DFT results

Ga1 In3 S1 Se1 Te2 (P3m1, no. 156), periodic 2/2 multilayer by r²SCAN+D3(BJ) => volume 31 Å³/atom
Al1 Ga1 In2 P4 (P-4m2, no. 115), periodic 1/1 multilayer by PBE => volume 24 Å³/atom
Al2 As2 Ga2 P1 Sb1 (Cm, no. 8), periodic 2/2 multilayer by r2SCAN => volume 24 Å³/atom
C1 Ge3 Pb1 Si2 Sn1 (Pm, no. 6), periodic 2/2 multilayer by MACE-MPA-0 (machine-learned potential) => modulus of rigidity (Hill average) 13.28 GPa, aggregate Young's modulus Y (VRH) 36.52 GPa, Poisson's ratio (Voigt–Reuss–Hill average) 0.375, polycrystalline longitudinal sound velocity 3.452 km/s, polycrystalline transverse sound velocity 1.542 km/s, θD from elastic constants 182.8 K
CoRhNi2Cu2 (P3m1), 2 + 2 superlattice by PBEsol => theoretical density 9.874 g/cm³, mean nearest-neighbour distance 2.474 Å, a-axis lattice constant 2.535 Å, lattice parameter c 24.56 Å, mean separation ⟨d⟩ between cobalt and its 12 closest neighbors 2.499 Å, mean separation ⟨d⟩ between rhodium and its 12 closest neighbors 2.562 Å
Se1 Te7 W4 (Pm, no. 6) by PBE (remark: doubtful: it includes the strain energy of another functional's geometry) => formation energy -0.1 eV/atom
B2 Fe1 Ni1 (Pmc21, no. 26) by SCAN (remark: doubtful: it includes the strain energy of another functional's geometry) => formation energy -0.2 eV/atom
GaSe (gallium(II) selenide), freestanding sheet, 2L, θ = 180°, Se-over-hollow registry by LDA => calculated Eg^dir 1.336 eV
Mo1 S2 Se2 W1 (P-6m2, no. 187), periodic 2/2 multilayer by GFN1-xTB (tight binding) (remark: doubtful: it relaxed to a cell whose proportions differ from the given one's by over 8%) => me* 0.83 m_0
CuAu-ordered AlGaN2, periodic 1/1 multilayer by PBE => orientationally averaged effective hole mass (harmonic average) 0.501 m_0
C1 Mo1 Nb1 Si1 (P3m1, no. 156) by r²SCAN+rVV10 => average DOS within approximately ±0.4 eV of the Fermi level 0.584 states/eV per atom
In1 S2 Ta1 (P-6m2, no. 187) by PBEsol => calculated electronic band gap 0.0 eV
Sb2 Se1 Te2, freestanding sheet, bilayer, twist angle 180°, Se above subsurface Te by PBE+D3(BJ) (remark: doubtful) => conduction band minimum below the vacuum level 4.0 eV
Mo1 N2 Ta1 (P-6m2, no. 187) by PBEsol => formation energy -0.9 eV/atom
SnSb2Se2Te2, sheet by PBE+D3(BJ) => formation energy -0.2 eV/atom
Cd2BiCl (P-6m2) by PW91 (remark: doubtful) => average DOS within approximately ±0.4 eV of the Fermi level 0.250 states/eV per atom